DFT results

SCAN+rVV10 run on Pb4SnS4Se (C2), Sb substituting for Sn, 1 in 5 (remark: doubtful: it includes the strain energy of another functional's geometry) finished: ΔE_sub = 0.84 eV
MS-B86bl run on KAuBr6 (P-1), K-site Ba, 1 out of 4 (remark: doubtful: it includes the strain energy of another functional's geometry) finished: ΔE_sub = -1.98 eV
HSE06 run on TeO2 (C2/c), Bi substituting for Te, 1 in 8 (remark: doubtful: it includes the strain energy of another functional's geometry) finished: ΔE_sub = 1.37 eV
BEEF-vdW run on CdSnP2 chalcopyrite, Cd-site Na, 1 out of 10 finished: ΔE_sub = 0.69 eV
HSE06 run on HfZrAsP (P63mc), Nb substituting for Zr, 1 in 8 finished: ΔE_sub = 1.43 eV
HSE06 run on Sn2Si3C2Ge3 (I-4m2), Ga substituting for Si (next to 4 C), 1 in 15 finished: ΔE_sub = -0.87 eV
PBEsol run on In5GaP4Sb2 (Cm), In-site Al (site 2 of 5), 1 out of 15 finished: ΔE_sub = -0.50 eV
HSE06 run on Ca3YAl8 (P3m1), Ca-site Na (next to 12 Al and 4 Ca), 1 out of 9 finished: ΔE_sub = 0.95 eV
r2SCAN+D3(BJ) run on HfMoPt4Si6 (Pm), Ge substituting for Si (next to 2 Hf, 2 Mo and 2 Pt), 1 in 12 (remark: doubtful: it includes the strain energy of another functional's geometry) finished: ΔE_sub = 0.45 eV
r2SCAN run on ordered InGaS1.5Te1.5, S-site Se (site 1 of 3) in a sheet, 1 out of 6 finished: ΔE_sub = 0.11 eV
r2SCAN+D3(BJ)-ATM run on anorpiment (As2S3) (P-1), Br substituting for S (site 5 of 6), 1 in 24 (remark: doubtful: it includes the strain energy of another functional's geometry) finished: ΔE_sub = 0.44 eV
SOGGA run on 3R-CuInO2, Cu-site Ru, 1 out of 7 finished: ΔE_sub = 2.84 eV
PBEsol+D3(BJ) run on ordered Ga0.5Al0.5P0.75Sb0.25 (Pm), Ga-site B (next to 3 P and 1 Sb), 1 out of 8 (remark: doubtful: it includes the strain energy of another functional's geometry) finished: ΔE_sub = 1.00 eV
r2SCAN+SOC run on AgSn2 (I4/mmm), Sn-site Pb, 1 out of 18 (remark: doubtful: it includes the strain energy of another functional's geometry) finished: ΔE_sub = -0.14 eV
PET-MAD-S 1.6+D3(BJ) (machine-learned potential) run on K2Mg3SiP4 (C2), Ag substituting for Mg (site 1 of 3), 1 in 9 finished: ΔE_sub = 2.15 eV
PBEsol run on Hf2SnS4Se2 (P3m1), S-site As (site 4 of 4), 1 out of 16 (remark: doubtful: it includes the strain energy of another functional's geometry) finished: ΔE_sub = 2.59 eV